Simulation summary

NbCo2Cu (space group Fm-3m) / HSE06 hybrid DFT / calculated band gap: 0.00 eV
(010)-oriented ordered Cd0.75Zn0.25S0.75Se0.25 surface (space group Cm), 8.1-Å-thick slab / HSE06 hybrid DFT / calculated band gap: 2.87 eV